Computed values

HSE12 predicts that V_Bi^0 (site 1 of 2) in Y5SbBi4 [#71] (supercell size: 30 atoms) has a DOS within ~0.4 eV of EF of 0.152 states/eV per atom.
hybrid DFT (HSE06) gives the (110) surface of MnCo4 [I4/m] (3.9 Å film) a magnetic moment of 2.46 μB/atom.
DFT (r2SCAN) gives Mn substituting for Nb in Nb2C [P-3m1] (1 in 18) a DOS within ~0.4 eV of EF of 0.413 states/eV per atom, a spin polarization near EF of 1.31 % and a maximum atom-resolved spin moment of 3.076 Bohr magnetons.
DFT-PBEsol predicts that K2NaNbO4 [#82] has an a-axis length of 5.718 Å and a unit-cell edge length c of 9.266 Å.
PBEsol+DMFT gives a (110) film of IrRh4 (about 8 Å thick ({210} on the underlying cubic axes)) a largest long-lived d-shell local moment in the paramagnetic state of 0.209 Bohr magnetons, a maximum instantaneous local moment of a d shell of 1.321 Bohr magnetons and a quasiparticle mass enhancement 1/Z of 1.209.
DFT (r2SCAN) gives In6AlSb7 [#119] an a-axis length of 4.599 Å and a unit-cell edge length c of 45.43 Å.
SG4 gives the YAu6Al (010) surface [#12] (10.8 Å thick) (remark: doubtful) a DOS within ~0.2 eV of EF of 0.312 states/eV per atom.
DFT (r2SCAN) predicts that Mn_Fe^0 (site 2 of 5) in MnFe8Pt2Pd [#6] (supercell size: 24 atoms) (remark: not the ground state; doubtful: the cells may differ in a second way, such as a distortion that only some of them made, so their differences needn't come from the stated change) has a DOS within ~0.4 eV of EF of 0.637 states/eV per atom, a spin polarization near EF of -49.86 % and a total spin moment ms of the cell of 55.95 Bohr magnetons.
r2SCAN+D3(BJ) predicts that PdPtIn2F12 [C2/m] has a formation enthalpy of -1.98 eV atom⁻¹.
hybrid DFT (HSE06) gives TaPd2Au [#69] a B0 of 222 GPa.
DFT (LDA) predicts that the Ga3Al2As5 (100) surface [#119] (6.0 Å thick) has a calculated energy gap of 0.31 eV. In experiments on Al0.40Ga0.60As (alloy, F-43m), the band gap is 1.92 eV (film, 296 K, band-edge photoluminescence peak energy, composition by AES).
DFT-PBEsol gives Br_i^0 in Rb2NaScBr6 [#87] (supercell size: 30 atoms) a total spin moment ms of the cell of 1 Bohr magnetons and a maximum atom-resolved spin moment of 0.319 Bohr magnetons.
DFT-PBEsol predicts that a neutral Mo vacancy in Ta2Mo2C3 [P-1] (28-atom cell) has a DOS within ~0.4 eV of EF of 0.392 states/eV per atom.
DFT-PBEsol gives La3CSb [#221] a DOS within ~0.4 eV of EF of 0.716 states/eV per atom.
DFT-PBEsol gives a (100) surface slab of TiCoPtGa (approximately 10 Å thick, with In on the outermost Ga sites) a DOS within ~0.2 eV of EF of 0.697 states/eV per atom.
DFT (r2SCAN) gives Al_i^0 in Al7P5As2 [#160] (56-atom supercell, elemental reference states) (remark: doubtful) a formation enthalpy of 4.15 eV.